1. low quartz (SiO2), C–Sn complex (C_O–Sn_Si), charge +1, spin 1/2, about C1 symmetry, nucleus: O with 2 Si at 1.62 Å, 3.04 Å from the atom with the most spin: r2SCAN on HSE06 geometries (remark: this charge is never the stable one; in a test radical the isotropic part was over 25% off the all-electron value) ¹⁷O hyperfine coupling (Axx + Ayy + Azz)/3 -9.98 MHz, anisotropic ¹⁷O hyperfine coupling constant b (A∥ = a + 2b) -1.16 MHz